First-principles data

- NCCN(ads) → CCN(ads) + N(ads) on the Rh(211) surface: harmonic transition-state theory on optB88-vdW//rev-vdW-DF2 (remark: the same calculation in rev-vdW-DF2 missed its lab check on barriers) log10 of the forward rate constant in s⁻¹ (200 °C) 4.9, log10 of the forward rate constant in s⁻¹ (300 °C) 6.5, log10 of the forward rate constant in s⁻¹ (400 °C) 7.6, log10 of the backward rate constant in s⁻¹ (300 °C, per site at unit coverages) -0.5
- the reaction WOBr* → WBr* + O* on W(110): harmonic transition-state theory on r²SCAN+rVV10//rev-vdW-DF2 (remark: the same calculation in rev-vdW-DF2 missed its lab check on barriers; further bonds break past the saddle) log10 of the forward rate constant in s⁻¹ (200 °C) 2.0, log10 of the forward rate constant in s⁻¹ (300 °C) 3.9, log10 of the forward rate constant in s⁻¹ (400 °C) 5.1, log10 of the backward rate constant in s⁻¹ (300 °C, per site at unit coverages) 3.5
- reaction TiHCpCl2* + H* → TiCpCl2* + H2* on Al-terminated Al3Ti(110): harmonic transition-state theory on optB88-vdW//rev-vdW-DF2 (remark: the same calculation in rev-vdW-DF2 missed its lab check on barriers; no saddle, and the path may rise further) log10 of the forward rate constant in s⁻¹ (200 °C, per site at unit coverages) 4.0, log10 of the forward rate constant in s⁻¹ (300 °C, per site at unit coverages) 5.5, log10 of the forward rate constant in s⁻¹ (400 °C, per site at unit coverages) 6.6, log10 of the backward rate constant in s⁻¹ (300 °C, per site at unit coverages) 4.7
- reaction Ti(N(CH3)2)2CpN* + H* → Ti(N(CH3)2)CpN* + HN(CH3)2* on N/Ti-terminated TiN(100): harmonic transition-state theory on RPBE//rev-vdW-DF2 log10 of the forward rate constant in s⁻¹ (200 °C, per site at unit coverages) 4.1, log10 of the forward rate constant in s⁻¹ (300 °C, per site at unit coverages) 5.7, log10 of the forward rate constant in s⁻¹ (400 °C, per site at unit coverages) 6.9, log10 of the backward rate constant in s⁻¹ (300 °C, per site at unit coverages) -7.0
- surface reaction CH2NH2_ads → CHNH2_ads + H_ads on CoSi(100), Co/Si termination: harmonic transition-state theory on rev-vdW-DF2 (remark: this method missed its lab check on barriers; the barrier may be too low, as DFT didn't follow the whole path) log10 of the forward rate constant in s⁻¹ (200 °C) 5.0, log10 of the forward rate constant in s⁻¹ (300 °C) 6.6, log10 of the forward rate constant in s⁻¹ (400 °C) 7.8, log10 of the backward rate constant in s⁻¹ (300 °C, per site at unit coverages) 7.9
- elementary step CH2CHC(O)CHCCHC* + O* → CHCHC(O)CHCCHC* + OH* on Ru(0001): harmonic transition-state theory on optB88-vdW//rev-vdW-DF2 (remark: the same calculation in rev-vdW-DF2 missed its lab check on barriers) log10 of the forward rate constant in s⁻¹ (200 °C, per site at unit coverages) -3.1, log10 of the forward rate constant in s⁻¹ (300 °C, per site at unit coverages) -0.3, log10 of the forward rate constant in s⁻¹ (400 °C, per site at unit coverages) 1.7, log10 of the backward rate constant in s⁻¹ (300 °C, per site at unit coverages) 3.7
- MoF6* → MoF5* + F* on Mo(110) precovered with 5.3 CH3/nm², simulation cell of 1.12 nm² in the surface plane: harmonic transition-state theory on rev-vdW-DF2 (remark: this method missed its lab check on clean surfaces' barriers; the barrier may be too high, as the path starts above the reactants' lowest state; may be too fast, as any rise to the separated fragments isn't counted) log10 of the forward rate constant in s⁻¹ (200 °C) 8.0, log10 of the forward rate constant in s⁻¹ (300 °C) 8.8, log10 of the forward rate constant in s⁻¹ (400 °C) 9.4, log10 of the reaction probability per collision from the gas (300 °C, if the layer doesn't block it) 0.0
- the reaction CH2N* → CH2* + N* on Si-terminated tetragonal MoSi2(112): harmonic transition-state theory on rev-vdW-DF2 (remark: this method missed its lab check on barriers; the surface itself rearranges) log10 of the forward rate constant in s⁻¹ (200 °C) 4.8, log10 of the forward rate constant in s⁻¹ (300 °C) 6.3, log10 of the forward rate constant in s⁻¹ (400 °C) 7.3, log10 of the backward rate constant in s⁻¹ (300 °C, per site at unit coverages) 1.3
- reaction Ir(MeCp)* + O* → Ir* + cyclo[C(CH3)(O)CHCHCHCH]* on Ir(211): harmonic transition-state theory on rev-vdW-DF2 (remark: this method missed its lab check on barriers; the saddle is only one stage's, and another may be higher; the barrier may be too low, as DFT didn't follow the whole path; DFT didn't follow the whole path) log10 of the forward rate constant in s⁻¹ (200 °C, per site at unit coverages) -22.6, log10 of the forward rate constant in s⁻¹ (300 °C, per site at unit coverages) -16.6, log10 of the forward rate constant in s⁻¹ (400 °C, per site at unit coverages) -12.3, log10 of the backward rate constant in s⁻¹ (300 °C, per site at unit coverages) -7.3
- SiCl4* → SiCl3* + Cl* on the Si-terminated TaSi2(10-12) surface: harmonic transition-state theory on rev-vdW-DF2 (remark: this method missed its lab check on barriers) log10 of the forward rate constant in s⁻¹ (200 °C) 7.1, log10 of the forward rate constant in s⁻¹ (300 °C) 8.0, log10 of the forward rate constant in s⁻¹ (400 °C) 8.6, log10 of the backward rate constant in s⁻¹ (300 °C, per site at unit coverages) -1.1, log10 of the reaction probability per collision from the gas (300 °C) -4.5
- reaction Cu(dmap)2* → Cu(CH3N(CH3)CH2CH(CH2)O)(dmap)* + H* on Al-terminated θ-CuAl2(001), dmap: 1-dimethylamino-2-propoxide: harmonic transition-state theory on rev-vdW-DF2 (remark: this method missed its lab check on barriers) log10 of the forward rate constant in s⁻¹ (200 °C) -2.3, log10 of the forward rate constant in s⁻¹ (300 °C) 0.3, log10 of the forward rate constant in s⁻¹ (400 °C) 2.1, log10 of the reaction probability per collision from the gas (300 °C) 0.0
- the reaction CH3NH* → CH3N* + H* on Mo/N-terminated β-Mo2N(001): harmonic transition-state theory on rev-vdW-DF2 (remark: this method missed its lab check on barriers) log10 of the forward rate constant in s⁻¹ (200 °C) 2.5, log10 of the forward rate constant in s⁻¹ (300 °C) 4.4, log10 of the forward rate constant in s⁻¹ (400 °C) 5.7, log10 of the backward rate constant in s⁻¹ (300 °C, per site at unit coverages) -0.3
- loss of one Cl atom from adsorbed AlCl2F to the Al/Ni-terminated NiAl(110) surface, leaving AlClF* and Cl*: harmonic transition-state theory on optB88-vdW//rev-vdW-DF2 (remark: the same calculation in rev-vdW-DF2 missed its lab check on barriers) log10 of the forward rate constant in s⁻¹ (200 °C) 9.0, log10 of the forward rate constant in s⁻¹ (300 °C) 9.7, log10 of the forward rate constant in s⁻¹ (400 °C) 10.2, log10 of the backward rate constant in s⁻¹ (300 °C, per site at unit coverages) 12.3, log10 of the reaction probability per collision from the gas (300 °C) 0.0
- SiF3CH3* → SiF2CH3* + F* on the Si-terminated CoSi2(111) surface: harmonic transition-state theory on optB88-vdW//rev-vdW-DF2 (remark: the same calculation in rev-vdW-DF2 missed its lab check on barriers) log10 of the forward rate constant in s⁻¹ (200 °C) -0.2, log10 of the forward rate constant in s⁻¹ (300 °C) 2.0, log10 of the forward rate constant in s⁻¹ (400 °C) 3.5, log10 of the backward rate constant in s⁻¹ (300 °C, per site at unit coverages) 1.8, log10 of the reaction probability per collision from the gas (300 °C) -10.6
- dissociation step *CCCCC → *CCC + *C2 on the (110) facet of CoAl terminated by both Al and Co: harmonic transition-state theory on optB88-vdW//rev-vdW-DF2 (remark: the same calculation in rev-vdW-DF2 missed its lab check on barriers) log10 of the forward rate constant in s⁻¹ (200 °C) -1.9, log10 of the forward rate constant in s⁻¹ (300 °C) 0.7, log10 of the forward rate constant in s⁻¹ (400 °C) 2.6